First-principles data

compound, space group, system, method, remark, result
amorphous InGaZnO4, -, "In atom (bonded to 5 O; 3.82 Å from the defect) at an O vacancy holding one H (charge +1; as H on metal; the missing O was bonded to 1 In and 2 Zn; nearest metals Zn at 2.0 Å, In at 2.1 Å, Zn at 2.3 Å, Ga at 2.8 Å and Ga at 3.0 Å)", HSE06 on r2SCAN geometries, "such values missed their lab check, which had only other elements; a learned potential made the glass", quadrupole coupling C_Q of ¹¹⁵In 231 MHz
4H-silicon carbide, -, "point defect Ni(Si), 4H polytype, charge -2, spin 1, on the hexagonal site of Si, about C3v symmetry, nucleus: Ni with 4 C at 2.01 to 2.03 Å, part of the defect and with the most spin", DD-PBE0 on HSE06 geometries, -, net spin on the atom (in its Voronoi cell) 1.413 electrons
amorphous InGaZnO_x (In/Ga/Zn molar ratio 1/1/2), -, "O atom (bonded to 1 In, 1 Ga and 2 Zn; to 1 In, 1 Ga and 1 Zn without the defect; 3.31 Å from the defect) at an O vacancy (charge 0; the missing O was bonded to 2 Ga and 1 Zn; nearest metals Ga at 1.6 Å, Ga at 1.6 Å, Zn at 2.4 Å, Zn at 3.2 Å and Zn at 3.6 Å)", r2SCAN, such values missed their lab check; a learned potential made the glass, quadrupole coupling C_Q of ¹⁷O 3.57 MHz; field-gradient asymmetry η 0.30
AlIr, No. 221, "magnesium on an aluminum site at an antiphase domain boundary lying on (110), with a shift of 1/2[1-11], after sliding sideways from the ideal structure", r2SCAN, not checked against measurements; the reference site may not be converged, "segregation energy (on the site nearest the fault plane, negative if bound) 0.688 eV; segregation energy (on the lowest site near the fault, negative if bound) 0.280 eV"
"Al-doped m-Hf0.5Zr0.5O2 (P21/c), 6.25 cat% Al, with 1.56% compensating O vacancies", -, "clamped to the polar phase's (111) plane at +1% biaxial strain, in its own lowest orientation, one quasi-random Hf15Zr15Al2O63 cell", PBEsol, not checked against measurements; the monoclinic phase is strongly distorted, mean optical permittivity 5.03
"NiSi(010) (clean surface, Pnma indexing, b = shortest axis)", -, "Sn atom (bonded to 4 Cl, and to Si of the surface) of intact adsorbed SnCl4, coverage 0.89 per nm²", r2SCAN ΔSCF on r2SCAN+rVV10 geometries, "not checked against measurements; the thin slab distorts; the surface is metastable, as it has a lower form; partly dissociated, with a bond stretched by over 18%; at best metastable, as a reacted form is lower", "core-level Sn 3d5/2 binding-energy shift (relative to Sn bonded to 4 Cl in gaseous SnCl4, after adding the adsorbate-free surface's work function) -3.75 eV; initial-state part of the Sn 3d5/2 shift (relative to Sn bonded to 4 Cl in gaseous SnCl4, after adding the adsorbate-free surface's work function) -0.94 eV; final-state (screening) part of the Sn 3d5/2 shift (relative to Sn bonded to 4 Cl in gaseous SnCl4, after adding the adsorbate-free surface's work function) -2.81 eV"
otherwise H-passivated (110) surface of Si, -, "band of the symmetric Si-H stretch of SiH3 bonded to Ge (one mode per cell) at the reacting site before the step SiH3* → SiH* + H2(g) (at two bonded surface atoms (Ge-SiH3 and Ge-H)), 1.3 nm² cell", PBEsol, -, harmonic wavenumber 2126 cm-1
wet-chemical oxidation of the silicon–germanium bond in SiH(GeH3)(SiH3)–GeH3 (SiGe cluster model) by aqueous peracetic acid, -, "3 further explicit waters, etchant at 1 mol/L, one-step oxidation", ωB97M-V/SMD//B3LYP-D4, this method missed its lab check; ωB97M-V's barriers for Ge and SiGe are far above those from measured etch rates, gas-phase electronic part of the Gibbs energy barrier at 25 °C 111.1 kJ/mol; continuum solvation part of the Gibbs energy barrier at 25 °C -39.8 kJ/mol; zero-point part of the Gibbs energy barrier at 25 °C -2.2 kJ/mol; thermal enthalpy part of the Gibbs energy barrier at 25 °C 1.7 kJ/mol; entropic (-TΔS) part of the Gibbs energy barrier at 25 °C 51.1 kJ/mol
interstitial molecular H2 in amorphous In2O3, -, "mean over sites beside voids, Fermi level at the conduction band minimum, against H2 gas", DD-PBE0, a learned potential made the glass; not checked against measurements, "formation energy (charge 0, where H2 stays whole) 0.25 eV"
"F-transfer step from adsorbed SiFCH3 to the Ru(0001) surface, SiFCH3* → SiCH3* + F*", -, -, rev-vdW-DF2, -, Si-F distance in the transition state (breaking bond) 2.52 Å; magnitude of the transition state's imaginary frequency (rigid slab) 136 cm-1; net Bader charge on the adsorbate in the transition state 0.03 e; zero-point correction to the forward barrier -0.02 eV
polar orthorhombic (Pca21) HfO2 with Ba on 3.12% of the cation sites and compensating vacancies on 1.56% of the O sites, -, "clamped to the polar phase's (001) plane at -2% biaxial strain, in its own lowest orientation, one quasi-random Hf31BaO63 cell", HSE06 on r2SCAN+rVV10 geometries, not checked against measurements, computed band gap (counting any defect levels) 5.64 eV
bare monoclinic-phase HfO2 (-111) substrate, -, "C atom (bonded to 3 H and Si; one of 6 alike) of intact adsorbed SiMe3(NHSiMe3), coverage 0.76 per nm²", HSE06 ΔSCF on r2SCAN+rVV10 geometries, "its lab check passed, but had no case like this; at best metastable, as a reacted form is lower", "core-level C 1s binding energy (from the vacuum level of the adsorbate-free surface, calibrated to one measured line) 289.90 eV"